compound  symmetry  case  functional  remark  result
rhombohedral MoTe2F  R-3m, #166  -  BLYP  doubtful: the cell's symmetry or starting geometry may have kept it from a lower structure  density of states within about 0.4 eV of the Fermi level 0.568 states/eV per atom
tetragonal AuBaP  I-4m2, #119  -  GGA-PBEsol  -  density of states within about 0.4 eV of the Fermi level 0.274 states/eV per atom
tetragonal Bi2SnAl2  I4/mmm, #139  -  vdW-DF-cx  -  density of states within about 0.4 eV of the Fermi level 0.568 states/eV per atom
orthorhombic Ag4CaBa  Pmmm, #47  1 + 1 superlattice  AM05  -  density of states within about 0.4 eV of the Fermi level 0.409 states/eV per atom
tetragonal AlFe3Ge2  P4/mmm, #123  -  GGA-PBEsol  -  density of states within about 0.4 eV of the Fermi level 0.825 states/eV per atom
orthorhombic Mn4ZrLa  Pmma, #51  2 + 2 superlattice  GGA-PBEsol  -  density of states within about 0.4 eV of the Fermi level 1.309 states/eV per atom; spin polarisation near the Fermi level 6.11 %; largest spin moment on one atom 2.191 μB; magnetocrystalline anisotropy (positive for an easy axis) -0.031 meV/atom; magnetocrystalline anisotropy per volume (positive for an easy axis) -0.332 MJ/m³; orbital moment of the most magnetic element -0.008 μB
tetragonal VGe2  I4/mmm, #139  -  optPBE-vdW  -  density of states within about 0.4 eV of the Fermi level 0.527 states/eV per atom
PtPdSi  P4/nmm  -  vdW-DF3-opt2  -  density of states within about 0.4 eV of the Fermi level 0.227 states/eV per atom